the gas-phase dissociative ionization e⁻ + BEt2Cl → BEt2⁺ + Cl + 2 e⁻ | B2GP-PLYP-D3(BJ)//ωB97X-D3(BJ) (remark: not checked against measurements) | thermochemical threshold energy at 0 K 11.13 eV
gas-phase dissociative electron attachment e⁻ + SiMe2(iPr) → SiMe(iPr) + CH3⁻ | ωB97M-V//ωB97X-D3(BJ) (remark: not checked against measurements) | thermochemical threshold energy at 0 K 2.55 eV
gas-phase ion-pair formation e⁻ + NEtMe → CH3CH2NCH2⁺ + H⁻ + e⁻, parent molecule: ethylmethylaminyl radical | r²SCAN-D4//ωB97X-D3(BJ) (remark: not checked against measurements) | thermochemical threshold energy at 0 K 9.55 eV
the gas-phase dissociative electron attachment e⁻ + TeOBr2 → TeOBr + Br⁻ | B2GP-PLYP-D3(BJ)//ωB97X-D3(BJ) (remark: not checked against measurements) | thermochemical threshold energy at 0 K -1.12 eV
gas-phase dissociative electron attachment e⁻ + AlHPh → AlPh + H⁻ | CCSD(T)//ωB97X-D3(BJ) (remark: not checked against measurements) | thermochemical threshold energy at 0 K 1.23 eV
CuH⁺ formation from gas-phase CuHF (e⁻ + CuHF → CuH⁺ + F + 2e⁻) | B2GP-PLYP-D3(BJ)//ωB97X-D3(BJ) (remark: not checked against measurements) | thermochemical threshold energy at 0 K 12.83 eV
dissociative ionization of gaseous IrCl2Br2 into IrClBr2 + Cl⁺ + 2 e⁻ by electron impact | PBE0-D3(BJ)//ωB97X-D3(BJ) (remark: not checked against measurements; a ground state's spin is unsure) | thermochemical threshold energy at 0 K 15.27 eV
the gas-phase dissociative electron attachment e⁻ + Sb(NMe2)2 → Sb(NMe2) + NMe2⁻ | PBE0-D3(BJ)//ωB97X-D3(BJ) (remark: not checked against measurements; a ground state's spin is unsure) | thermochemical threshold energy at 0 K 1.60 eV